CuIr2Ti (space group P4/mmm) by r²SCAN => calculated band gap with spin-orbit coupling 0.00 eV